| compound | symmetry | system | functional | principal ¹³C hyperfine coupling constant of smallest magnitude [MHz] | ¹³C hyperfine tensor eigenvalue with the second-largest absolute value [MHz] | A(¹³C) principal value (largest in magnitude) [MHz] | core spin-polarisation contribution to the ¹³C Fermi contact term [MHz] |
|---|---|---|---|---|---|---|---|
| 3C-silicon carbide | F-43m, cubic | point defect Pt$_{Si}$, 3C polytype, charge -1, spin 3/2, about Td symmetry, nucleus: C with 4 Si at 1.88 to 1.89 Å, 3.62 Å from the atom with the most spin, mean of 12 alike | HSE06 | 0.48 | 0.75 | 1.18 | -0.14 |
| C | Fd-3m | Be on C's site next to S on C's site, charge -1, spin 1/2, about Cs symmetry, nucleus: C with 4 C at 1.53 to 1.56 Å, 2.48 Å from the atom with the most spin, mean of 2 alike | HSE06 | 43.4 | 44.3 | 46.0 | 0.92 |